DFT results

## orthorhombic scandium tantalate (space group Pnc2), +1.6% uniaxial strain along [001], other dimensions held
PBEsol results
average distance from each atom to its closest neighbor: 1.953 Å
minimum first-shell distance around O: 1.915 Å
maximum distance from O to its first-shell neighbors: 2.172 Å

## gallium telluride, freestanding sheet, +6% uniaxial strain in its plane, at right angles to a shortest lattice vector
PBE results
average distance from each atom to its closest neighbor: 2.598 Å
thickness between the outermost atoms: 4.928 Å
minimum first-shell distance around Ga: 2.477 Å
maximum distance from Ga to its first-shell neighbors: 2.774 Å
transverse in-plane strain ε_trans: -0.935 %

## Ni3Hg2Ga (space group P4/mmm), +1.5% uniaxial strain along [110], other dimensions held
PBE results
average distance from each atom to its closest neighbor: 2.619 Å
minimum first-shell distance around Ga: 2.493 Å
maximum distance from Ga to its first-shell neighbors: 2.519 Å

## orthorhombic ordered Hf0.75Zr0.25O2 (space group Amm2), -2.4% uniaxial strain along [010], other dimensions held
PBEsol results
average distance from each atom to its closest neighbor: 2.048 Å
minimum first-shell distance around Zr: 2.050 Å
maximum distance from Zr to its first-shell neighbors: 2.076 Å